crystal & space group & case & theory & remark & B$_{0}$ [GPa] & experiment \\
\hline
hexagonal mercury zinc telluride (HgZn$_{2}$Te$_{3}$) & P6$_{3}$mc, no. 186 & - & DFT-PBEsol & - & 46 & - \\
tetragonal ordered In$_{0.5}$Al$_{0.5}$N & P4/mmm, no. 123 & - & DFT-PBEsol & - & 212 & - \\
trigonal Al$_{3}$NP$_{2}$ & P3m1, no. 156 & - & DFT (r2SCAN) & - & 108 & - \\
tetragonal lead strontium hafnium oxide (PbSrHf$_{2}$O$_{6}$) & P4/mmm, no. 123 & 3 GPa & DFT-PBE & - & 178 & - \\
tetragonal Pd-Ru compound PdRu & P4/mmm, no. 123 & at the lattice parameters of NiRu & PET-OMat-S (machine-learned potential) & - & 482 & - \\
tetragonal Nb-W-Re compound NbW$_{2}$Re & P4mm, no. 99 & - & PET-OMat-S (machine-learned potential) & - & 275 & - \\
PtCoSi4 & R-3m & - & PET-OMat-S (machine-learned potential) & - & 163 & - \\
cubic Ta-W-Os compound Ta$_{2}$WOs & Fm-3m, no. 225 & - & PET-OMat-S (machine-learned potential) & - & 266 & - \\
tetragonal Ru-Fe-Al compound RuFeAl$_{2}$ & P4/mmm, no. 123 & - & SevenNet-0 (machine-learned potential) & - & 145 & - \\
orthorhombic GaBAsSb & Immm, no. 71 & - & PET-OMAD-S (machine-learned potential) & - & 82 & - \\
rhombohedral yttrium aluminum nitride (YAlN$_{2}$) & R3m, no. 160 & - & PET-OMAD-S (machine-learned potential) & - & 133 & - \\
cubic Li-Pt-In-Ga compound LiPtInGa & F-43m, no. 216 & - & DFT-PBEsol & - & 107 & - \\
Mn2ZrGeO6 & R3 & - & rigid-ion Morse (force field) & - & 194 & - \\
cubic Co & Fd-3m, no. 227 & - & PET-OMat-S (machine-learned potential) & - & 173 & Co (hexagonal, P63/mmc): bulk modulus 190.3 GPa (single crystal, 298 K, adiabatic, from single-crystal elastic constants, Voigt average) \\
monoclinic lithium indium gallium oxide (Li$_{2}$InGaO$_{4}$) & P2/m, no. 10 & - & DFT-PBEsol & - & 116 & - \\
monoclinic ordered Hg$_{0.375}$Zn$_{0.625}$S & Pm, no. 6 & - & Stillinger-Weber (force field) & - & 87 & - \\
CsGeI3 & R3m & - & PET-OMAD-S (machine-learned potential) & - & 13 & - \\
Pb3CdTe4 & R-3m & - & DFT-PBEsol & - & 48 & - \\
Fe4MnNi2 & R-3m & - & PET-OMat-S (machine-learned potential) & - & 150 & - \\
tetragonal ordered HgS$_{0.5}$Se$_{0.5}$ & P-4m2, no. 115 & - & r2SCAN+D3(BJ)-ATM & - & 56 & - \\
orthorhombic cobalt nickel boride (CoNi$_{2}$B$_{3}$) & Amm2, no. 38 & - & PET-OMat-S (machine-learned potential) & - & 270 & - \\
tetragonal In$_{2}$NP & P-4m2, no. 115 & - & DFT-PBE & - & 82 & - \\
orthorhombic titanium nickel silicide (Ti$_{3}$NiSi$_{8}$) & Cmmm, no. 65 & - & PET-OMat-S (machine-learned potential) & - & 120 & - \\
trigonal Ge$_{7}$C & P3m1, no. 156 & - & SevenNet-0 (machine-learned potential) & doubtful: it relaxed to a cell whose proportions differ from the given one's by over 8% & 62 & - \\
tetragonal Ga$_{3}$AsSb$_{2}$ & I-4m2, no. 119 & - & MACE-MPA-0 (machine-learned potential) & - & 51 & - \\
Pd & Fm-3m & - & vdW-DF & - & 130 & bulk modulus 176 GPa (cast) \\
monoclinic Ti-W-Al compound TiWAl$_{6}$ & C2/m, no. 12 & - & PET-OMat-S (machine-learned potential) & - & 123 & - \\
Rh & Fm-3m & - & DFT-PBE & - & 254 & bulk modulus 276 GPa (fcc, 298 K, annealed) \\
trigonal indium gallium phosphide (In$_{2}$GaP$_{3}$) & P3m1, no. 156 & - & PET-OMAD-S (machine-learned potential) & - & 68 & - \\
rhombohedral ordered In$_{0.4}$Ga$_{0.6}$Sb & R3m, no. 160 & - & PET-MAD-S 1.6 (machine-learned potential) & - & 45 & - \\
Fe & Fm-3m & - & PET-OMat-S (machine-learned potential) & - & 107 & Fe (Im-3m): bulk modulus 165 GPa \\
tetragonal ordered KCl$_{0.8}$I$_{0.2}$ & P4/mmm, no. 123 & - & DFT-PBE & - & 13 & - \\